Simulation summary

compound  symmetry  method  result
AlGaGe2S6  No. 149  rev-vdW-DF2  mh* (harmonic average over directions) 0.972 m_e; median of the optical transition energies 4.910 eV; mixing energy relative to AlGeS3 and GaGeS3 in the P-31m structure 0.709 meV atom⁻¹
NbCo2Te3  No. 11  LDA  total magnetic moment per atom 0.30 μ_B/atom